With r²SCAN, we obtain for PbIn2Te4 in No. 97 an E_f of -0.41 eV/atom.

Calculations on Sc6CuTeSe in P-62c with PET-OMat-S (machine-learned potential) yield an E_f of -0.66 eV/atom.

Calculations on C8H6CrS4 in No. 2 with LDA (remark: doubtful: it includes the strain energy of another functional's geometry) yield an E_f of 0.31 eV/atom.

With AM05, we obtain for TiW5Al2 in No. 115 an E_f of -0.13 eV/atom.

With PET-MAD-S 1.6 (machine-learned potential), we obtain for YGe3 in No. 63 an E_f of -0.47 eV/atom.

Calculations on In3GaTe3Se in Cm with LDA (remark: doubtful: it includes the strain energy of another functional's geometry) yield an E_f of -0.31 eV/atom.

With GGA-PBEsol, we obtain for LaPtNi3Pd in No. 74 an E_f of -0.46 eV/atom.

With r²SCAN, we obtain for SnSiAs2 in No. 122 an E_f of 0.10 eV/atom.